First-principles data

Q: What does r2SCAN+rVV10 give for Bi2 O1 Ta2 (P4/nmm)?
A: The formation energy is -0.46 eV/atom.

Q: What does r2SCAN+rVV10 give for Sc3Zr3Si2P4S24Cl (P1)?
A: The volume is 24.4 Å³/atom.